- amorphous In-Ga-Zn-O (In:Ga:Zn = 5:1:3), In atom (bonded to 6 O at 2.04 to 2.41 Å) (the lower in coupling of 2 such), quenched sample no. 4, free of defects: HSE06 on r²SCAN geometries (remark: such values missed their lab check, which had only other elements; a learned potential made the glass) quadrupole coupling C_Q of ¹¹⁵In -372 MHz
- elementary step TiNCl* → TiCl* + N* over the TiN(100) facet terminated by both nitrogen and titanium: optB88-vdW//rev-vdW-DF2 (remark: the same calculation in rev-vdW-DF2 missed its lab check) activation barrier from the adsorbed reactant 3.39 eV
- *CH2OH → *CHOH + *H on Al3Ta(110) (Al-terminated): harmonic transition-state theory on rev-vdW-DF2 (remark: this method missed its lab check on barriers) log10 of the forward rate constant in s⁻¹ (200 °C) -2.2, log10 of the forward rate constant in s⁻¹ (300 °C) 0.4, log10 of the forward rate constant in s⁻¹ (400 °C) 2.2, log10 of the backward rate constant in s⁻¹ (300 °C, per site at unit coverages) 8.8
- gas-phase dissociative electron attachment e⁻ + TeH(OMe) → Te(OMe) + H⁻: CCSD(T)//ωB97X-D3(BJ) (remark: not checked against measurements) thermochemical threshold energy at 0 K 1.90 eV
- vacuum-separated Hf0.5Zr0.5O2 (111) slab containing 6 cation planes and constructed from the non-centrosymmetric orthorhombic structure (space group Pca2_1), polar axis along [001], Hf and Zr ordered in alternate layers, 1×2 supercell, OH⁻ and H⁺ adsorbed on the positive and negative faces respectively, 2 of each per 91 Å²: one-shot HSE06 on r²SCAN+rVV10 orbitals and geometries (remark: not checked against measurements; sensitive to the arrangement of H; the k-mesh can miss a band edge) ionisation energy (polarization's positive face) 7.35 eV, ionisation energy (polarization's negative face) 6.71 eV, electron affinity (polarization's positive face) 2.05 eV, electron affinity (polarization's negative face) 1.41 eV, computed band gap (counting any surface states) 5.30 eV
- reaction Al(CH3CH(CH2)CH3)3(g) + RhH(PF3)4(g) → RhAl(s) + 3 CH3C(CH2)CH3(g) + 4 PF3(g) + 2 H2(g): r²SCAN+rVV10//rev-vdW-DF2 (remark: this method missed its lab check, putting depositions too far uphill) electronic reaction energy 2.81 eV, reaction free energy with each gas at 1 bar (200 °C) -2.85 eV, reaction free energy with each gas at 1 bar (300 °C) -3.88 eV, reaction free energy with each gas at 1 bar (400 °C) -4.91 eV
- bare W(110) surface, reaction [C4H9N]H* + HfCl4 → [C4H9N]HfCl3* + HCl at a full inhibitor layer of butylamine (bound by BuNH2 → C4H10N* + ½ H2; 6.1 per nm²), less one molecule per cell,, 1.48 nm² supercell: r²SCAN+rVV10 (remark: not checked against measurements; from a constrained structure, not a true saddle; the top may be a constrained point on the way into the layer) transition-state energy (relative to the separated reactants) 1.54 eV
- Hf substituting for one W atom at a depth of 3.1 Å in Si-terminated tetragonal WSi2(112): rev-vdW-DF2 height of Hf above the clean surface's top atoms -2.95 Å, displacement of Hf from the lattice site 0.19 Å, distance from Hf to the nearest Si 2.69 Å, distance from Hf to the nearest W 3.08 Å, Bader charge of Hf 1.22 e, largest displacement of a host atom 0.70 Å
- scandium- and fluorine-doped ZrO2 in the nonpolar Pbcn o-phase (6.25% of cation sites and 3.12% of anion sites, respectively), cell and ions relaxed to zero stress, single Zr30Sc2O62F2 SQS cell: r²SCAN+rVV10 effective coordination number of F 2.8, mean bond length of F 2.220 Å
- Si(100)-(2×1) slab fully Cl-capped at the dimers, one Cl per dimer atom, etch step (*Si)2(*SiCl)Si• + HBr(g) → (*Si)2(*SiCl)SiBr + H(g) (the dangling bond taking Br from HBr), 1.18 nm² surface cell: RPBE//r²SCAN+rVV10 (remark: not checked against measurements) adsorption energy before reaction (negative if bound) 0.06 eV, reaction energy (from the separated reactants to the separated products) 0.72 eV, reaction energy (from the separated reactants to the adsorbed products, before desorption) 0.79 eV, desorption energy of the gaseous product -0.07 eV
- low-density a-InGaZnO4 (ρ = 4.75 g/cm³), O atom (bonded to 1 In, 1 Ga and 1 Zn; 2.16 Å from the defect) at interstitial H (charge +1; as a hydroxyl; nearest metals Ga at 2.4 Å, Zn at 2.5 Å, Zn at 2.7 Å, Zn at 2.7 Å and Zn at 3.2 Å): LAK on r²SCAN geometries (remark: such values missed their lab check; a learned potential made the glass; the sign means little, as η is near 1) quadrupole coupling C_Q of ¹⁷O -2.75 MHz
- a-SiO2 (4.1 OH/nm²), C atom (in C6H16NSi; bonded to 3 H and C; one of 2 alike) of the adsorbed product of the step O-H* + SiMe3(NEt2) → O-SiMe2(NEt2)* + CH4, adsorbate coverage of 0.69 per nm²: HSE06 ΔSCF on r²SCAN+rVV10 geometries (remark: its lab check passed, but had no case like this; one small patch, and a learned potential made the glass; the surface is metastable, as it has a lower form; the product may have lower forms) core-level C 1s binding energy (from the vacuum level of the adsorbate-free surface, calibrated to one measured line) 290.06 eV
- RhSr2 (Fm-3m), r2SCAN-relaxed structure: PBEsol + Boltzmann transport with a constant mean free path (remark: the same calculation in r2SCAN missed its lab check; the lattice has imaginary phonons at 295 K in one or more functionals) ordinary weak-field Hall coefficient at 295 K (negative if electron-like) -1.04 ×10⁻¹⁰ m³/C
- SiMe4 adsorbed on bare Ir(111), molecularly adsorbed at 0.98 per nm²: rev-vdW-DF2 (remark: the same calculation in r2SCAN+rVV10 missed its lab check) adsorption energy (negative if bound) -0.44 eV
- Ca:ZrO2 in the antipolar Pbca phase, 3.12 cation% Ca, with compensating V_O on 1.56% of O sites, cell and ions relaxed to zero stress, single Zr31CaO63 SQS cell: HSE06 on r²SCAN+rVV10 geometries (remark: not checked against measurements) computed band gap (counting any defect levels) 5.20 eV
- amorphous In-Ga-Zn oxide (In:Ga:Zn = 3:2:1), Zn atom (bonded to 4 O; 3.89 Å from the defect) at an O vacancy holding one H (charge +1; as H on metal; the missing O was bonded to 2 In and 1 Zn; nearest metals In at 1.9 Å, Zn at 2.3 Å, In at 2.6 Å, Ga at 2.9 Å and Ga at 3.3 Å): r2SCAN meta-GGA (remark: such values missed their lab check; a learned potential made the glass; includes a lasting rearrangement of the glass) quadrupole coupling C_Q of ⁶⁷Zn 23.3 MHz, field-gradient asymmetry η 0.42
- cuprite copper(I) oxide, Ru at an interstitial site: HSE06 hybrid DFT (remark: a lower state may be missing; the guest may have taken a host atom's site; this method missed its lab check on levels) zero phonon line (electron capture at charge +1) 1.04 eV, relaxation energy (electron capture at charge +1) 0.13 eV, mean phonon energy (electron capture at charge +1) 36 meV, classical barrier to nonradiative capture (electron capture at charge +1) 1.55 eV, emission peak if radiative (electron capture at charge +1) 0.91 eV, emission width at 300 K (electron capture at charge +1) 0.21 eV
- reaction Ti(C2H4)CpCl2* → TiCpCl2* + C2H4* on Al-terminated Al3Ti(110): harmonic transition-state theory on r²SCAN+rVV10//rev-vdW-DF2 (remark: the same calculation in rev-vdW-DF2 missed its lab check on barriers) log10 of the forward rate constant in s⁻¹ (200 °C) 9.0, log10 of the forward rate constant in s⁻¹ (300 °C) 10.0, log10 of the forward rate constant in s⁻¹ (400 °C) 10.7
- bare Mo(110), reaction Mo(NtBu)2(NMe2)2 → Mo(NtBu)2(NMe2)* + NMe2* (Mo(NtBu)2(NMe2)2 = bis(tert-butylimido)bis(dimethylamido)molybdenum) at a full inhibitor layer of butylphosphonic acid (bound by BuPO3H2 → PC4H10O3* + ½ H2; 5.9 per nm²), less one molecule per cell,, 1.54 nm² cell, gas at 10 Pa: transition-state theory on rev-vdW-DF2//r²SCAN+rVV10 (remark: not checked against measurements; a surface atom is drawn up, over an unknown barrier; from a constrained structure, not a true saddle; its electronic state is in doubt; the inhibitors move aside, over an unknown barrier; the reference layer relaxed to a lower form; the top may be a constrained point on the way into the layer; with estimated vibrations) log10 of the rate constant of the reaction from the adsorbed state in s⁻¹ (250 °C) -72.3
- a-Al2O3 (7.2 OH/nm²), reaction [C4H4N]* + MoCl5 → Cl* + [C4H4N]MoCl4 at a full inhibitor layer of pyrrole (bound by pyrrole + OH* → C4H4N* + H2O; 2.7 per nm²), less one molecule per cell,, 1.11 nm² surface unit cell, gas-phase pressure of 10 Pa: transition-state theory on rev-vdW-DF2//r²SCAN+rVV10 (remark: not checked against measurements; from a constrained structure, not a true saddle; in the adsorbed product the ligand only bridges to the surface; one patch of a glass that a learned potential made; the slab has a lower form; with estimated vibrations) log10 of the reverse rate constant in s⁻¹ (400 °C) 11.5
- Mo3Al8 (C2/m), interstitial Al, most favourable hollow-site position identified, excluding dumbbell configurations, for the cell choice with β = 101°: RPBE + dilute-defect thermodynamics (remark: not checked against measurements) effective (Arrhenius) formation energy at 300 °C (stoichiometric crystal) 3.64 eV, effective (Arrhenius) formation energy at 300 °C (0.2 at.% excess Al) 3.13 eV, effective (Arrhenius) formation energy at 300 °C (0.2 at.% excess Mo) 4.08 eV
- H2F3⁻-mediated Si–N bond breaking in the Si(NH2)2(OH)-NHSiH3 cluster model of silicon nitride in water, plus 3 explicit H2O, etchant conc. 1 M, proceeding associatively: ωB97M-V/SMD//B3LYP-D4 (remark: this method missed its lab check; in ωB97M-V/SMD it lies below a neighboring minimum, so is no barrier from that side) Gibbs energy of the fourth transition state relative to the separated reactants (H transfer, 25 °C) -41.5 kJ/mol
- reaction Hf(N(CH3)2)2(NH2)* + H* → Hf(N(CH3)2)(NH2)* + HN(CH3)2* on Hf/N-terminated HfN(100): r²SCAN+rVV10//rev-vdW-DF2 (remark: this method puts whole depositions too far uphill; the program warned about an electronic state) reaction energy (each species adsorbed separately) 0.94 eV
- gas-phase reaction MoO2Br2 + Si(OCH3)(OSiH3)3 → MoO(OSi(OSiH3)3)(CH3O)Br2, second reactant: a molecular model of a methoxy group; surface modeled: silica: ωB97M-V//ωB97X-D3(BJ) Eckart tunneling factor at the highest transition state (100 °C) 1, Eckart tunneling factor at the highest transition state (200 °C) 1, Eckart tunneling factor at the highest transition state (300 °C) 1, Eckart tunneling factor at the highest transition state (400 °C) 1
- gaseous TaF3(NH2), name: amidotrifluorotantalum: ωB97M-V//ωB97X-D3(BJ) Ta 5d share of the extra electron's orbital in the relaxed anion 60 %, Ta 6s share of the extra electron's orbital in the relaxed anion 38 %, root-mean-square radius of the extra electron's orbital in the relaxed anion 1.7 Å
- 4H-SiC (P63mc), La on C's site, 4H polytype, hexagonal (h) C site, charge -1, La relaxed off the site, no free-carrier scattering, averaged over directions: HSE06 (partly with r²SCAN force constants) + T-matrix and Boltzmann transport (remark: the same calculation in r2SCAN missed its lab check on dopants that give free carriers; the defect's scattering is probably a little low; rough, as it's largely extrapolated to long waves; from a small supercell, whose images affect the defect strongly) lattice thermal conductivity at 300 K (1e21 defects/cm³) 36.6 W/(m K)
- the gas-phase protolysis NiCp2 + N2H4 → Ni(NH2NH)Cp + CpH: transition-state theory with Eckart tunneling on PBE0-D3(BJ)//ωB97X-D3(BJ) (remark: the same calculation in ωB97M-V missed its lab check on rates; needs a change of spin, so may be far slower) log10 of the rate constant in cm³ molecule⁻¹ s⁻¹ (100 °C, triplet path, high-pressure limit) -30.7, log10 of the rate constant in cm³ molecule⁻¹ s⁻¹ (200 °C, triplet path, high-pressure limit) -27.1, log10 of the rate constant in cm³ molecule⁻¹ s⁻¹ (300 °C, triplet path, high-pressure limit) -24.6, log10 of the rate constant in cm³ molecule⁻¹ s⁻¹ (400 °C, triplet path, high-pressure limit) -22.9
- gas-phase dissociative electron attachment e⁻ + MoMeF2 → MoMeF⁻ + F: ωB97M-V//ωB97X-D3(BJ) (remark: not checked against measurements; a ground state's spin is unsure) thermochemical threshold energy at 0 K 4.53 eV
- Pb3Lu (Pm-3m), r2SCAN-relaxed structure: LAK ballistic conductance per area (across the (001) plane) 0.766 ×10¹⁵ S/m², ballistic conductance per area (across the (110) plane) 0.747 ×10¹⁵ S/m², ballistic conductance per area (across the (111) plane) 0.745 ×10¹⁵ S/m²
- NH* → H* + N* on Si-terminated TiSi2(111) in the C54 structure: r²SCAN+rVV10//rev-vdW-DF2 (remark: the same calculation in rev-vdW-DF2 missed its lab check) activation barrier from the adsorbed reactant 1.33 eV
- amorphous SiO2 with one OH group to six Si (modelled as Si36O75H6), one CH4 molecule, at one cell's lowest site, centred 3.3 Å from the nearest atom of the undisturbed glass, closest contact H to O 2.73 Å, at rest: r²SCAN+rVV10 (remark: the glass is a bond-switching model) Bader charge of the molecule 0.01 e, longest bond length in the molecule 1.095 Å, largest displacement of an atom of the glass 0.05 Å, strain energy of the glass 0.01 eV
- H-covered Ge(111), reaction Si3H8(g) + H* → Si2H5* + SiH4(g) (exchange with a surface group; the molecule's Si atom gives one of its own H atoms to the leaving group, and takes the surface's) at a surface Ge atom, 1.25 nm² cell: r²SCAN+rVV10 Si-Ge distance at the transition state (a bond that the reaction forms) 3.49 Å, Si-H distance at the transition state (a bond that the reaction forms, shorter of two) 1.63 Å, Si-H distance at the transition state (a bond that the reaction forms, longer of two) 2.17 Å, Si-Si distance at the transition state (a bond that the reaction breaks) 2.76 Å, Si-H distance at the transition state (a bond that the reaction breaks) 1.66 Å, Ge-H distance at the transition state (a bond that the reaction breaks) 1.57 Å